Task: estimate the r2SCAN+rVV10 result for a free-standing (01-11) film of 6 cation layers cut from hexagonal (P-3m1) La2O3 (indexed on a 3.9 × 3.9 × 6.1 Å cell, 2×1 cell, with 3 × (O replaced by NH) on each face per 55 Å² cell) (remark: not checked against measurements; sensitive to the arrangement of H).
Answer: absolute vacuum-level difference between the two surfaces 0.00 eV and ionisation potential shift relative to the clean slab (measured from the bulk valence band maximum, averaged over the two faces) -0.07 eV

Task: estimate the r2SCAN ΔSCF result for $\mathrm{In_{Si}}$ in 4H-SiC (4H polytype, charge -1, on the Si site with 4 C at 1.89 to 1.90 Å, atom: Si with 4 C at 1.83 to 1.91 Å, 3.1 Å from the defect) (remark: such values missed their lab check; the frozen core may make Si's shifts 10 to 20% too large).
Answer: Si 2p BE shift referenced to the same crystallographic site in the pristine host -0.53 eV, Si 2p core-level binding energy shift relative to the average over Si sites in the perfect crystal -0.51 eV, Si 2p BE shift due to initial-state effects, relative to the same lattice site in the pristine bulk -0.54 eV and core-hole screening component of the silicon 2p XPS chemical shift vs. the same crystallographic site in the defect-free crystal 0.01 eV

Task: estimate the r2SCAN+rVV10 result for polar orthorhombic (Pca21) ZrO2 with Si on 3.12% of the cation sites and uncompensated vacancies on 1.56% of the O sites (stress-free, one quasi-random Zr31SiO63 cell).
Answer: effective coordination number of Si 5.2, mean bond length at Si sites 1.798 Å, effective coordination number of Zr 6.6, mean bond length at Zr sites 2.142 Å, effective coordination number of O 3.3 and mean bond length at O sites 2.119 Å

Q: What does HSE06-D3(BJ)//r2SCAN+rVV10 with a CCSD(T) cluster correction give for the reaction AsH3(g) → AsH2* + H* (dissociative adsorption) at the two atoms of the upper terrace's last dimer (bare Si and bare Si) on stepped Si(001)-(2×1) with rebonded SB steps, H-terminated except at the reaction site (in-plane supercell area 4.73 nm²) (remark: not checked against measurements)?
A: The E$_{ads}$ before reaction (negative = bound) is -0.56 eV and the energy change on going from the separated reactants to the product is -2.44 eV.

Task: estimate the r2SCAN result for the nitrogen-on-oxygen substitutional defect in InGaZnO$_4$ (amorphous, low density, 5.24 g/cm³) (charge -1, as a nitride ion, with N bonded to Ga at 1.80 Å, Ga at 1.82 Å, Zn at 1.93 Å) (remark: a learned potential made the glass).
Answer: harmonic frequency of the defect's highest localized mode with the host clamped 853 cm⁻¹ and AIM charge q(N) of that atom -1.58 e

Task: estimate the DD-PBE0 + transition-state theory with r2SCAN prefactors result for H at an interstitial site in amorphous Ga-Zn oxide (Ga:Zn = 5:1 at. ratio) (structure 1, 174 atoms per cell) (remark: a learned potential made the glass; the activation energy is too high, to judge by measurements).
Answer: log10 of the defect diffusion coefficient in cm²/s at 100 °C, with the Fermi level at the CBM and trapping at charge -1 -26.0, log10 of the defect diffusion coefficient in cm²/s at 200 °C, with the Fermi level at the CBM and trapping at charge -1 -20.7, log10 of the defect diffusion coefficient in cm²/s at 300 °C, with the Fermi level at the CBM and trapping at charge -1 -17.2 and log10 of the defect diffusion coefficient in cm²/s at 400 °C, with the Fermi level at the CBM and trapping at charge -1 -14.8

Task: estimate the dielectric-dependent range-separated hybrid r2SCAN result for Fe_W–V_Se complex in free-standing monolayer 2H-WSe$_2$ (remark: such values missed their lab check).
Answer: trap level E$_t$ − E$_v$ (-2/-1) 2.41 eV, trap depth E$_c$ − E$_t$ (-2/-1) 0.17 eV and charge-state transition energy E(-1/-2) on the absolute vacuum scale -3.36 eV

Task: estimate the r2SCAN+rVV10 result for a free-standing (001) slab of polar orthorhombic (Pca21) ZrO$_2$ with 6 cation layers (polar c axis, 1 HF adsorbed on each surface per 27 Å² cell, surfaces labeled by the as-cut polarization) (remark: not checked against measurements; the film left that phase as it relaxed, and what it became depends on the search; rough, as the bare film leaves this phase).
Answer: adsorption energy per HF relative to the bare film (negative if favorable) -2.746 eV

Q: What does LAK on r2SCAN geometries give for an O atom (bonded to 1 In, 2 Ga and 1 Zn; 3.93 Å from the defect) at interstitial H (charge -1; as a hydroxyl; nearest metals Ga at 2.4 Å, In at 2.7 Å, In at 2.9 Å, Zn at 2.9 Å and In at 3.1 Å) in a-In–Ga–Zn–O with cation ratio In:Ga:Zn = 2:1:1 (remark: such values missed their lab check; a learned potential made the glass; the structure isn't a minimum in HSE06; it may ionize in a larger cell; metals trap two of the electrons, and in HSE06 such forms are almost never as stable as charge +1; includes a lasting rearrangement of the glass; the sign means little, as η is near 1)?
A: The C_Q(¹⁷O) is -4.17 MHz.

Q: What does LAK on r2SCAN geometries give for an H atom (of a hydroxyl; nearest O at 0.966 and 2.76 Å; its O has Ga at 1.89 Å (which has 4 O), Zn at 2.16 Å (3 O), In at 2.50 Å (6 O)) at interstitial H (charge -1; as a hydroxyl; nearest metals Ga at 2.5 Å, Zn at 2.8 Å, In at 2.9 Å, Ga at 3.0 Å and Zn at 3.3 Å) in a-In–Ga–Zn–O with cation ratio In:Ga:Zn = 1:1:2 (remark: such values missed their lab check, which had only other elements; a learned potential made the glass; metals trap two of the electrons, and in HSE06 such forms are almost never as stable as charge +1; includes a lasting rearrangement of the glass)?
A: The electric quadrupole coupling constant C_Q of the ²H nucleus is 0.301 MHz and the asymmetry parameter η of the electric field gradient tensor is 0.05.

Q: What does transition-state theory with Eckart tunneling on CCSD(T)//ωB97X-D3(BJ) give for the reaction Zn(C$_2$H$_5$)$_2$(g) + SiH$_4$(g) → Zn(C$_2$H$_5$)(SiH$_3$)(g) + C$_2$H$_6$(g) (remark: not checked against measurements; its basis overbinds saddles with such heavy atoms, so the barrier is probably too low)?
A: The log₁₀ of the rate coefficient in cm³ molecule⁻¹ s⁻¹ at 100 °C in the high-pressure limit is -35.8, the log₁₀ of the rate coefficient in cm³ molecule⁻¹ s⁻¹ at 200 °C in the high-pressure limit is -31.1, the log₁₀ of the rate coefficient in cm³ molecule⁻¹ s⁻¹ at 300 °C in the high-pressure limit is -27.9 and the log₁₀ of the rate coefficient in cm³ molecule⁻¹ s⁻¹ at 400 °C in the high-pressure limit is -25.6.

Q: What does r2SCAN give for an O atom (bonded to 1 In, 1 Ga and 1 Zn; 2.70 Å from the defect) at an O vacancy holding two H (charge +2; as one H on metal and a hydroxyl; the missing O was bonded to 1 Ga and 3 Zn; nearest metals Ga at 1.7 Å, Zn at 2.1 Å, Zn at 2.2 Å, Zn at 2.7 Å and Ga at 3.0 Å) in a-In–Ga–Zn–O with cation ratio In:Ga:Zn = 1:3:2 (remark: such values missed their lab check; a learned potential made the glass; includes a lasting rearrangement of the glass)?
A: The C_Q(¹⁷O) is 4.35 MHz and the asymmetry parameter η of the electric field gradient tensor is 0.52.

Task: estimate the scalar-relativistic r2SCAN result for an isolated pair of neutral P and Kr atoms (lowest electronic state found, spin-unrestricted).
Answer: spin-squared expectation value ⟨S²⟩ at 1.1 Å 0.76, spin-squared expectation value ⟨S²⟩ at 1.2 Å 0.76, spin-squared expectation value ⟨S²⟩ at 1.3 Å 0.76, spin-squared expectation value ⟨S²⟩ at 1.4 Å 0.76, spin-squared expectation value ⟨S²⟩ at 1.5 Å 0.76 and spin-squared expectation value ⟨S²⟩ at 1.6 Å 0.76

Task: estimate the rev-vdW-DF2 result for C$_6$H$_6$* + O* → cyclo[CCHCHCHCHCH]* + OH* on the W(110) surface.
Answer: stretched C-H bond length in the TS geometry (bond breaking) 1.58 Å, H-O bond length in the transition state (forming bond) 1.16 Å, rigid-slab imaginary frequency at the first-order saddle point, given as a positive number 1080 cm⁻¹, Q$_{ads}$^TS (Bader, net) -1.93 e and E$_{ZPE}$(TS) − E$_{ZPE}$(IS) -0.12 eV

Task: estimate the ωB97M-V/SMD//B3LYP-D4 result for the first intermediate in the aqueous cleavage of the Si-N bond of SiH2(NH2)-NHSiH3 (a cluster model of hydrogen-rich nitride or polysilazane) by water (helped by H3PO4) (3 further explicit waters, etchant at 1 mol/L, associative path; at this point: adduct).
Answer: WBI of the Si–N bond to the leaving group 0.80, partial charge on the central Si from IAO population analysis 1.25 e, partial charge on the leaving nitrogen from intrinsic atomic orbital analysis -1.18 e and bond order (Wiberg) of the new Si–O linkage 0.44

Task: estimate the RPA+rSE@PBEsol//r2SCAN+rVV10 result for AlCl₃ adsorbed on the clean MgO(100) surface (molecular adsorption, coverage 0.71 nm⁻²) (remark: not checked against measurements; counts from the monomer, though the vapour can be largely dimers).
Answer: adsorption energy, defined as E(adsorbate/surface) − E(surface) − E(free adsorbate) -2.72 eV

Task: estimate the r2SCAN-D4//ωB97X-D3(BJ) result for dissociative electron attachment to gas-phase ZrCl(NH$_2$) producing ZrCl⁻ and NH$_2$ (remark: not checked against measurements; a ground state's spin is unsure).
Answer: thermodynamic threshold (T = 0 K) 3.37 eV

Task: estimate the r2SCAN on r2SCAN+rVV10 geometries result for a C atom (bonded to 3 H and C) of intact adsorbed acetic acid on bare Cu(111) slab (adsorbed at an areal density of 1.14/nm²) (remark: the hole is probably overscreened in this small cell; a charge-transfer final state, so the main line may lie higher).
Answer: Q$_{Bader}$ of C (final state, incl. core-hole charge) -1.12 e and adsorbate's uptake of Bader electrons in response to core ionisation (overstates the charge transfer) 0.57

Q: What does PBE0-D3(BJ) on r2SCAN+rVV10 geometries give for one H2O molecule in P-doped silica glass (PSG, atomic P/Si = 1/8, Si$_{32}$P$_4$O$_{74}$ supercell) (at one cell's limiting aperture, a ring window of 6 Si, 1 P and 7 O atoms, centered 2.32 Å from the closest atom of the undeformed glass, nearest contact H–O 2.05 Å) (remark: not checked against measurements; the glass is a bond-switching model; one of the path's saddles is unconfirmed, so the barrier may be too low)?
A: The E$_{TS}$ − E$_{gas}$ for permeation (TS: highest point of the easiest path through the glass, gas: free-gas reference state) is 0.12 eV and the diffusion barrier (highest point on the lowest-barrier path through the glass, relative to the lowest-energy site) is 0.64 eV.

Q: What does r2SCAN give for an O atom (bonded to 1 Ga and 3 Zn; 3.52 Å from the defect) at an O vacancy holding one H (charge -1; as H on metal; the missing O was bonded to 1 In, 1 Ga and 2 Zn; nearest metals Ga at 1.9 Å, Zn at 2.0 Å, Zn at 2.3 Å, In at 2.9 Å and Zn at 3.5 Å) in a-In–Ga–Zn–O with cation ratio In:Ga:Zn = 1:3:6 (remark: such values missed their lab check; a learned potential made the glass; it may ionize in a larger cell; metals trap two of the electrons, and in HSE06 such forms are almost never as stable as charge +1)?
A: The C_Q(¹⁷O) is 3.28 MHz and the asymmetry parameter η of the electric field gradient tensor is 0.69.

Task: estimate the RPBE result for regular network Ga-O bond near the interface of a-InGa$_3$Zn$_2$O$_8$ with an a-HfO$_2$ overlayer (1.6 Å into the amorphous InGa3Zn2O8 from interface 2, total charge 0, reaction: Ga-O + H2O → Ga-OH + H-O) (remark: one path at one site in one model; not checked against measurements).
Answer: IS energy referenced to the separated reactants, neutral site and gas-phase H$_2$O 0.55 eV, energy of the transition state with respect to the neutral site plus free H$_2$O 3.11 eV and formation energy of the final state from the neutral site and gas-phase H$_2$O 0.64 eV

Q: What does rev-vdW-DF2 give for cyclo[C(CH$_2$)CHCHCHCH]* + O* → cyclo[C(CH)CHCHCHCH]* + OH* on Ir(111) (remark: not checked against measurements)?
A: The reaction energy for separately adsorbed reactants and products is 0.85 eV.

Q: What does optB88-vdW//r2SCAN+rVV10 give for the reaction O-[C3H9Si]* + MoO2Cl2 → O-MoOCl2(O[C3H9Si])* at a full inhibitor layer of (dimethylamino)trimethylsilane (bound by SiMe3(NMe2) + H* → SiC3H9* + C2H7N; 2.5 per nm²) on amorphous HfO$_2$ surface bearing 6.7 OH groups per nm² (in-plane cell area 1.19 nm²) (remark: not checked against measurements; one patch of a glass that a learned potential made)?
A: The energy of the adsorbed products relative to the separated reactants is -1.02 eV.

Q: What does PW6B95-D3(BJ)//ωB97X-D3(BJ) give for the reactant complex of the gas-phase abstraction Pt(MeCp)(CH3)3 + Cl → Pt(cyclo[C(CH2)CHCHCHCH])(CH3)3 + HCl (S = 1/2) (remark: not checked against measurements)?
A: The enthalpy change from the free reactants at 298 K is -119.3 kJ/mol.

Q: What does r2SCAN on r2SCAN+rVV10 geometries give for an F atom (bonded to Si, and to Al of the surface; one of 2 alike) of intact adsorbed SiF4 on bare RuAl(110) (coverage 1.00 per nm²) (remark: partly dissociated, with a bond stretched by over 18%; at best metastable, as a reacted form is lower)?
A: The Q$_{Bader}$ of F (ground state) is -0.91 e, the Q$_{Bader}$ of F (final state, incl. core-hole charge) is -0.14 e and the adsorbate's uptake of Bader electrons in response to core ionisation (overstates the charge transfer) is 0.50.

Q: What does rev-vdW-DF2 give for Mo(CH3C(CH2)(CH3)N)((CH3)3CN)(N(CH3)2)2 adsorbed on Si-terminated Mo3Si(110)?
A: The largest Mo-N bond length inside the adsorbate is 2.50 Å and the largest C-N bond length inside the adsorbate is 1.51 Å.

Task: estimate the HSE06 result for the $\mathrm{Ge_{Al}}$–$\mathrm{O_{N}}$ pair in AlN (lowest formation energy configuration for each q) (remark: not checked against measurements).
Answer: ΔE^f (q = 0, hydrostatic, ΔV/V$_0$ = -1.5%) 109 meV, ΔE^f (q = 0, hydrostatic, ΔV/V$_0$ = +1.5%) -109 meV, change in defect formation energy at -2% biaxial strain in the (001) plane for charge state 0 189 meV, change in defect formation energy at +2% biaxial strain in the (001) plane for charge state 0 -277 meV, strain-induced shift in formation energy for the lowest-energy defect orientation, uniaxial stress along [100], -1% strain, q = 0 -19 meV and strain-induced shift in formation energy for the lowest-energy defect orientation, uniaxial stress along [100], +1% strain, q = 0 -75 meV

Q: What does PBEsol on r2SCAN+rVV10 geometries give for a short-circuited W(110)/wurtzite AlN(0001)/W(110) capacitor (sharp-interface monodomain model, 10 cation planes, W (bcc, Im-3m) strained to the film's in-plane cell) (remark: the same calculation in HSE06 missed its lab check)?
A: The E$_C$ − E$_F$ at the interface that the polarisation points away from is 1.68 eV, the electron barrier height for polarization directed toward the interface is 2.50 eV, the E$_F$ − E$_V$ at the interface that the polarisation points away from is 2.56 eV and the hole barrier height for polarization directed toward the interface is 1.74 eV.

Q: What does CCSD(T)//ωB97X-D3(BJ) give for dissociative electron attachment to gas-phase AsOBr₂ yielding AsBr₂⁻ + O (remark: not checked against measurements; a ground state's spin is unsure)?
A: The thermodynamic threshold (T = 0 K) is 1.42 eV.

Q: What does LDA give for Al-doped, O-deficient tetragonal ZrO$_2$ (P42/nmc) with Al on 6.25% of cation sites and compensating vacancies on 1.56% of O sites (in-plane lattice fixed to the polar phase's (001) plane at -1% biaxial strain, most stable orientation of this phase, one Zr$_{30}$Al$_2$O$_{63}$ special quasirandom structure) (remark: not checked against measurements)?
A: The average high-frequency dielectric constant ε$_∞$ is 5.42.

Q: What does r2SCAN give for an O atom (bonded to 1 In and 2 Ga at 1.86 to 2.10 Å) in a-In-Ga-O (cation ratio In:Ga = 1:2) (undefected host, quenched structure no. 1) (remark: such values missed their lab check; a learned potential made the glass)?
A: The C_Q(¹⁷O) is 6.27 MHz and the asymmetry parameter η of the electric field gradient tensor is 0.25.

Task: estimate the r2SCAN result for the $\mathrm{V_{O}}$–$\mathrm{H_{i}}$ pair in theta-Al$_2$O$_3$ (charge -1, at a 3-fold site of O, Cs symmetry, local vibrational mode: the highest of 3, an asymmetric Al-H-Al stretch).
Answer: change in harmonic wavenumber upon deuteration at the defect's H site -612.8 cm⁻¹ and harmonic isotopic frequency ratio ω_H/ω$_D$ (D substituted for the H atom of the defect) 1.399